Simulation summary

Q: What does r²SCANh give for SmSbO4 [P21/c] (remark: 4f moments left out)?
A: The net spin moment is 0.0 μ_B/atom.

Q: What does vdW-DF-cx give for InBiSeS2 [P21/m]?
A: The net spin moment is 0.0 μ_B/atom.

Q: What does r²SCAN+rVV10 give for PtTh6C4 [C2/m]?
A: The net spin moment is 0.0 μ_B/atom.

Q: What does HSE06+D3 give for Na2PdSe2 [Cmc21]?
A: The net spin moment is 0.0 μ_B/atom.

Q: What does r²SCAN+rVV10 give for Sc4Co7Ge6 [Im-3m]?
A: The net spin moment is 0.0 μ_B/atom.

Q: What does r²SCAN+rVV10 give for GdPdSi3 [I4mm] (remark: the magnetic order is undecided)?
A: The net spin moment is 1.4 μ_B/atom.

Q: What does r2SCAN meta-GGA give for Zr2O [P312]?
A: The net spin moment is 0.0 μ_B/atom.

Q: What does r²SCAN+rVV10 give for chalcopyrite AgTlSe2?
A: The net spin moment is 0.0 μ_B/atom.

Task: estimate the HSE06+D3 result for Y2Te2Se [P-3m1].
Answer: net spin moment 0.0 μ_B/atom

Q: What does rev-vdW-DF2 give for arsenopyrite-type FeSbS?
A: The net spin moment is 0.0 μ_B/atom.

Q: What does r²SCAN+rVV10 give for Au3Er3Sb4 [I-43d] (remark: 4f moments left out)?
A: The net spin moment is 0.0 μ_B/atom.

Task: estimate the r2SCAN meta-GGA result for AgSnTe2 [P4/mmm].
Answer: net spin moment 0.0 μ_B/atom

Task: estimate the r2SCAN meta-GGA result for Mo2VTi2 [I4/mmm] (remark: the magnetic order is undecided).
Answer: net spin moment 0.2 μ_B/atom

Q: What does r²SCAN+rVV10 give for Tl6LiNa12 [R-3]?
A: The net spin moment is 0.0 μ_B/atom.

Q: What does HSEsol give for InAsS3 [Cmc21]?
A: The net spin moment is 0.0 μ_B/atom.

Q: What does r²SCAN+rVV10 give for VLiCl4 [C2/m]?
A: The net spin moment is 0.0 μ_B/atom.

Q: What does r²SCAN+rVV10 give for CuNi2Ca2 [Immm]?
A: The net spin moment is 0.0 μ_B/atom.

Task: estimate the r²SCAN+rVV10 result for InZnPd [Cmcm].
Answer: net spin moment 0.0 μ_B/atom

Q: What does r2SCAN meta-GGA give for Co3ScB2 [P6/mmm]?
A: The net spin moment is 0.0 μ_B/atom.

Q: What does r2SCAN meta-GGA give for PtAs [P63/mmc]?
A: The net spin moment is 0.0 μ_B/atom.

Task: estimate the r2SCAN meta-GGA result for Y4Ti3O12 [P-1].
Answer: net spin moment 0.0 μ_B/atom

Q: What does r2SCAN meta-GGA give for AuPd4B [C2/m]?
A: The net spin moment is 0.0 μ_B/atom.

Q: What does r2SCAN meta-GGA give for trimanganese silicide (Mn3Si) [Pm-3n] (remark: the magnetic order is undecided)?
A: The net spin moment is 0.0 μ_B/atom.

Task: estimate the r²SCAN+rVV10 result for Cd2MgTe3 [Cc].
Answer: net spin moment 0.0 μ_B/atom

Task: estimate the vdW-DF3-opt2 result for NbTeSe [P3m1] (remark: the magnetic order is undecided).
Answer: net spin moment 0.1 μ_B/atom

Task: estimate the r2SCAN meta-GGA result for Ca6SnO8 [Fm-3m].
Answer: net spin moment 0.0 μ_B/atom

Q: What does r2SCAN meta-GGA give for Ce4N3F [Cmmm] (remark: the magnetic order is undecided)?
A: The net spin moment is 0.0 μ_B/atom.

Task: estimate the HSE06 hybrid DFT result for Zn3SeS2 [Cc].
Answer: net spin moment 0.0 μ_B/atom

Q: What does r2SCAN meta-GGA give for InPt4La [F-43m]?
A: The net spin moment is 0.0 μ_B/atom.

Task: estimate the HSE06 hybrid DFT result for wurtzite-derived Zn2PN3.
Answer: net spin moment 0.0 μ_B/atom

Task: estimate the r2SCAN meta-GGA result for Sn5Pd3Sr2 [Ibam].
Answer: net spin moment 0.0 μ_B/atom

Task: estimate the r²SCAN+rVV10 result for In2Se3 [P-3m1].
Answer: net spin moment 0.0 μ_B/atom